Calculated properties

Within r2SCAN+rVV10, hexahydroborite (Ca[B(OH)4]2·2H2O) is found to have a computed bandgap energy of 6.12 eV.
Within r2SCAN+rVV10, Cd3TeS2 (space group #9) is found to have a computed bandgap energy of 1.19 eV.
Within DFT-r2SCAN, Mg2Cr3TiS8 (space group #166) is found to have a computed bandgap energy of 0.36 eV.
Within DFT-HSE06, Ba4AlSbO8 (space group #65) is found to have a computed bandgap energy of 4.43 eV.